DFT results

## niobium iron boride (Nb₃Fe₂₀B₆) in Fm3̄m
DFT (r2SCAN) results
formation energy: -0.17 eV/atom

## Cs₆Hg₄Cd intermetallic in P6₃mc
r²SCAN+rVV10 results
formation energy: -0.16 eV/atom

## wallisite (TlPbCuAs₂S₅)
r²SCAN+rVV10 results
formation energy: -0.37 eV/atom

## gadolinium copper oxide (Gd₃CuO₆) in R3̄
r²SCAN+U results
formation energy: -2.94 eV/atom

## ScPdGa intermetallic in Pnma
DFT (r2SCAN) results
formation energy: -0.89 eV/atom

## YTa2N4 in Cmcm
DFT (r2SCAN) results
formation energy: -1.57 eV/atom

## bismuth indium sulfide (Bi₃InS₆) in P2₁/m, spin polarisation off
r²SCAN+rVV10 results
formation energy: -0.52 eV/atom

## La₄B₂N₅ in C2/m
DFT (r2SCAN) results
formation energy: -1.53 eV/atom

## scandium niobium germanide (ScNbGe) in P4/nmm
DFT (r2SCAN) results
formation energy: -0.73 eV/atom

## AsTeSe2 in P1
DFT (r2SCAN) results
formation energy: -0.06 eV/atom

## ordered Mg₀.₅Cd₀.₅SnP₂ in I4̄
DFT (r2SCAN) results
formation energy: -0.30 eV/atom

## yttrium gallium oxide (Y₄Ga₂O) in I4/mmm
DFT (r2SCAN) results
formation energy: -1.32 eV/atom

## α-ZnAl₂S₄
DFT (r2SCAN) results
formation energy: -1.20 eV/atom

## MgSn2O3 in Pnma
DFT (r2SCAN) results
formation energy: -1.84 eV/atom

## NdHfSbO₆ in P312
DFT (r2SCAN) results
formation energy: -2.92 eV/atom

## Cs3AgSe2 in R-3c
r²SCAN+rVV10 results
formation energy: -1.07 eV/atom